Calculations on Ru2CoRh3 (P3m1, no. 156) with PBEsol yield a ΔH_f of 0.07 eV per atom.